Calculated properties

Formula & Symmetry & System & Theory & Volume per atom [Å³ per atom] \\
\hline
orthorhombic InAl$_3$PAs$_3$ & Pmm2 & at 4 GPa & PET-OMat-S (machine-learned potential) & 22.9 \\